DFT results

Compound	Symmetry	System	Theory	Remark	Result
wurtzite AlN	P63mc	Os on Al's site, charge +3, spin 1, about C3v symmetry, nucleus: N with 4 Al at 1.86 to 1.91 Å, 3.7 Å from the atom with the most spin, mean of 6 alike	r²SCAN on HSE06 geometries	in a test radical the isotropic part was over 25% off the all-electron value	a_iso(¹⁴N) 0.77 MHz; axial part b of the ¹⁴N hyperfine interaction (A∥ = a_iso + 2b) 0.26 MHz
B1 MgO	-	palladium at the magnesium position (Pd_Mg), charge +1, spin 1/2, about D4h symmetry, nucleus: Mg with 6 O at 2.05 to 2.11 Å, 4.26 Å from the atom with the most spin, mean of 2 alike	r²SCAN on HSE06 geometries	-	²⁵Mg quadrupolar coupling constant C_Q -2.54 MHz; atomic spin population (Voronoi partitioning) 0.010 electrons
hexagonal La2O3	-	strontium–vacancy complex (Sr_La–V_O), global-minimum configuration found for each charge state	HSE06 hybrid DFT	the supercell may bias an open shell's anisotropy; not checked against measurements	thermodynamic transition level ε(0/-1) relative to the valence band maximum at a hydrostatic volumetric strain of -1.5% 4.390 eV; thermodynamic transition level ε(0/-1) relative to the valence band maximum at a hydrostatic volumetric strain of +1.5% 4.302 eV; (0/-1) charge transition level above the VBM at -2% biaxial strain in the (001) plane 4.299 eV; (0/-1) charge transition level above the VBM at +2% biaxial strain in the (001) plane 4.278 eV; thermodynamic transition level (0/-1) relative to the valence band maximum, uniaxial stress along [100] giving -1% strain, energetically preferred orientation 4.310 eV; thermodynamic transition level (0/-1) relative to the valence band maximum, uniaxial stress along [100] giving +1% strain, energetically preferred orientation 4.329 eV
outward diffusion of N at the stepped Ir(211) surface	-	the most weakly bound atom of an adsorbed layer of 5.5 N atoms/nm² (4 per cell), with the others left on the surface, from its most stable site up to 2.15 Å deep to that on the surface	rev-vdW-DF2 + harmonic transition-state theory	not checked against measurements	base-10 logarithm of the rate constant in s⁻¹ at 200 °C 9.5; base-10 logarithm of the rate constant in s⁻¹ at 300 °C 10.1; base-10 logarithm of the rate constant in s⁻¹ at 400 °C 10.6
alpha-quartz SiO2	-	technetium at the silicon position (Tc_Si), net spin moment: 2 μB for charge +1, 1 μB for charge 0	r2SCAN meta-GGA	the spin is unsure; such values missed their lab check	Franck–Condon shift d_FC in charge state +1, from the geometry of charge state 0 1.16 eV; HR factor, q = +1, starting at the q = 0 geometry 34; effective vibrational energy ħΩ of the charge +1 state along the +1/0 configuration coordinate 26 meV; Franck–Condon shift d_FC in charge state 0, from the geometry of charge state +1 1.20 eV; HR factor, q = 0, starting at the q = +1 geometry 30; effective vibrational energy ħΩ of the charge 0 state along the +1/0 configuration coordinate 31 meV
(CH3)2NH adsorbed on the clean Ni(100) surface	-	molecular adsorbate, areal density 1.04 nm⁻²	r²SCAN+rVV10	-	shortest bond length between an N atom of the adsorbate and an Ni atom of the surface 2.02 Å; largest change in C-N bond length on adsorption 0.022 Å
amorphous In-Zn oxide (In:Zn = 2:1)	-	In atom (bonded to 5 O at 2.05 to 2.27 Å), defect-free, quenched sample 8	r²SCAN with semicore states	such values missed their lab check, which had only other elements; a learned potential made the glass	C_Q (e²qQ/h) of ¹¹⁵In 218 MHz
wurtzite Zn0.67Mg0.33O with Si on 2.08% of the cation sites and compensating vacancies on 2.08% of the cation sites	-	stress-free, one quasi-random Zn30Mg16SiO48 cell	DFT (PBEsol)	not checked against measurements	longitudinal sound velocity v_33^D 6.55 km s⁻¹
adsorbate-free Ag(111) surface	-	ordered monolayer of the sulfonic acid C10H5F17O3S (R-SO3H → RSO3* + ½ H2, R = 1H,1H,2H,2H-perfluorodecyl), 2.32 × 10¹⁴ molecules/cm², 1 per cell	optB88-vdW on rev-vdW-DF2 geometries	this kind of calculation missed its lab check; such changes were mostly too negative; noisy by about 0.05 eV	work function difference (coated minus uncoated) 0.84 eV
substitutional N on an O site near the amorphous HfO2/amorphous InGaZn4O7 interface	-	0.2 Å deep in the a-InGaZn4O7 layer measured from interface 2, bonded to 2 Hf and 1 Zn	HSE06 hybrid DFT	one site in one model; shallow levels aren't counted; includes a wider rearrangement of the stack; a more oxidized form may be more stable	energetically favored charge state with the Fermi level at the top of the valence band of amorphous InGaZn4O7 5 e; most stable charge state when E_F lies at the CBM of a-InGaZn4O7 1 e
aqueous conversion of [SiO(C7H4O3)(OH)2]²⁻ (tetrahedral, singlet, ligand bound by 1 phenolic O) to [Si(C7H4O3)(OH)4]²⁻ (trigonal bipyramidal, singlet, ligand bound by 1 phenolic O)	-	balanced by liquid water; ligand, in any protonation state: salicylate	PBE0-D3(BJ)/SMD//B3LYP-D4 with no outer waters	not checked against measurements	standard Gibbs energy difference (products − reactants) at 25 °C 11.6 kJ mol⁻¹
NiF2(110) slab	-	reaction Ni* + 2 F* + 2 HCOOH(g) → Ni vacancy + Ni(HCOO)2(g) + 2 HF(g) at a top Ni atom (originally bonded to 5 F), 1.20 nm^2 surface supercell	RPBE//r²SCAN+rVV10	r2SCAN+rVV10 missed its lab check on which materials etch; another spin state is close in energy	energy of the overall reaction per atom removed 2.41 eV